Calculations on a V_O^{0} center (3-fold site) in Sr2Sc2O5 (No. 12) (36-atom cell) with HSE06 yield a mean outward relaxation of the nearest neighbours around the defect of 0.039 Å and a largest displacement of a host atom of 0.103 Å.
With r2SCAN, we obtain for a Ta_W^{0} center (site 2 of 2) in Ti2TaW2N5 (No. 156) (40-atom cell) a mean outward relaxation of the nearest neighbours around the defect of 0.014 Å and a largest displacement of a host atom of 0.017 Å.
Calculations on a V_Ag^{0} center (site 1 of 2) in MgAg2MnO4 (No. 10) (32-atom cell) with r2SCAN yield a mean outward relaxation of the nearest neighbours around the defect of 0.064 Å and a largest displacement of a host atom of 0.079 Å.
Calculations on a V_Th^{0} center in Th3P4-type Th3Sb4 (28-atom cell) with r2SCAN yield a mean outward relaxation of the nearest neighbours around the defect of 0.009 Å and a largest displacement of a host atom of 0.101 Å.
Calculations on a V_Cd^{0} center (site 2 of 2) in MgCd2Zn3O6 (No. 6) (24-atom cell) with r2SCAN yield a mean outward relaxation of the nearest neighbours around the defect of 0.094 Å and a largest displacement of a host atom of 0.118 Å.
Calculations on a Ni_Fe^{0} center in Fe4Rh4Ni5 (No. 2) (26-atom cell) with r2SCAN yield a mean outward relaxation of the nearest neighbours around the defect of -0.012 Å and a largest displacement of a host atom of 0.057 Å.
With r2SCAN, we obtain for a V_Zn^{0} center in LuCuZnAs2 (No. 156) (30-atom cell) a mean outward relaxation of the nearest neighbours around the defect of -0.073 Å and a largest displacement of a host atom of 0.126 Å.
Calculations on a V_Mn^{0} center (next to 4 Mn and 8 Pd) in Mn3Pd4Zn (No. 139) (32-atom cell) with r2SCAN yield a mean outward relaxation of the nearest neighbours around the defect of -0.040 Å and a largest displacement of a host atom of 0.113 Å.
With r2SCAN, we obtain for a V_Sb^{0} center in Y8Sb3PTe4 (No. 166) (32-atom cell) a mean outward relaxation of the nearest neighbours around the defect of -0.060 Å and a largest displacement of a host atom of 0.090 Å.
With r2SCAN, we obtain for a V_Sc^{0} center in Mg3ScNi4 (No. 123) (32-atom cell) a mean outward relaxation of the nearest neighbours around the defect of -0.051 Å and a largest displacement of a host atom of 0.107 Å.
With r2SCAN, we obtain for a neutral Mn-on-Si antisite (5-fold site) in LaYMn4Si4 (P4/mmm) (30-atom cell) (remark: doubtful) a mean outward relaxation of the nearest neighbours around the defect of 0.031 Å and a largest displacement of a host atom of 0.050 Å.
With HSE06, we obtain for a neutral Si-on-Ge antisite in GeSi5 (P-6m2) (48-atom cell) a mean outward relaxation of the nearest neighbours around the defect of -0.031 Å and a largest displacement of a host atom of 0.039 Å.
With r2SCAN, we obtain for a Mg_Te^{0} center (site 4 of 6) in Mg3HgZn2Te6 (No. 156) (36-atom cell) a mean outward relaxation of the nearest neighbours around the defect of 0.246 Å and a largest displacement of a host atom of 1.567 Å.
Calculations on a neutral Au-on-Bi antisite in Mg6AuBi2 (P-62m) (27-atom cell) with r2SCAN yield a mean outward relaxation of the nearest neighbours around the defect of -0.188 Å and a largest displacement of a host atom of 0.253 Å.
With r2SCAN, we obtain for a neutral W vacancy in Ti4WC4N (R-3m) (40-atom cell) a mean outward relaxation of the nearest neighbours around the defect of 0.030 Å and a largest displacement of a host atom of 0.071 Å.
With r2SCAN, we obtain for a Ni_Cu^{0} center in Sc2HfNiCu2Al3 (No. 8) (27-atom cell) a mean outward relaxation of the nearest neighbours around the defect of -0.036 Å and a largest displacement of a host atom of 0.064 Å.